Simulation summary

- HfPd2Sn, (110) film, about 9 Å thick, with Ti for the outermost Hf: HSE06 hybrid DFT WF 4.32 eV
- Co₂Cu₃Ni(112̄0) surface (No. 156), 4.9 Å film: vdW-DF-cx WF 4.35 eV
- Cu₄Si₂Y₃(001) surface (No. 12), 7.7 Å film: DFT (PBEsol) WF 3.68 eV
- CaAuCuGe2 (I-4m2), (100) surface, 6.3 Å film: DFT-LDA WF 4.10 eV
- Cu₂NiPd(101̄0) surface (No. 166), 5.2 Å film: r2SCAN meta-GGA (remark: doubtful) WF 4.65 eV
- TiNb3C2As2 (P3m1), (11-20) surface, 8.2 Å film: BEEF-vdW WF 4.33 eV
- Sc2NiAs (Amm2), (010) surface, 9.1 Å film: r2SCAN meta-GGA WF 3.90 eV
- CoGeZr₂(001) surface (No. 11), 20.6 Å film: r2SCAN meta-GGA WF 2.86 eV
- Cu₂LaY(110) surface (No. 225), 9.9 Å film: r2SCAN meta-GGA WF 2.91 eV
- C₆TaV₅(010) surface (No. 12), 13.3 Å film: r2SCAN meta-GGA WF 4.31 eV
- AsNV₃(110) surface (No. 63), 11.7 Å film: r²SCAN+D3(BJ)-ATM WF 3.86 eV
- AlY₈(101) surface (No. 139), 8.7 Å film: DFT (PBEsol) WF 3.02 eV
- CoFeZn, slab cut parallel to the (110) plane, about 10 Å thick: r2SCAN meta-GGA WF 4.94 eV
- Au₃Ga₂Y(001) surface (No. 12), 12.7 Å film: DFT (PBEsol) WF 3.95 eV
- In₂Pd₃Zn(101) surface (No. 123), 9.0 Å film: DFT (PBEsol) WF 4.35 eV
- Ni₂Pt, slab cut parallel to the (010) plane, about 11 Å thick: HSE06 hybrid DFT (remark: doubtful: the cells may be in different spin or electronic states, so their differences needn't come from the stated change) WF 4.91 eV